Calculated properties

rock-salt lanthanum antimonide by DFT-r2SCAN → density 6.12 g/cm³, energy above competing phases -291 meV/atom, cohesive energy 4.77 eV/atom, states at Fermi level 0.06 per eV per atom; vs experimental value: cohesive energy 913 kJ/mol (heats of formation)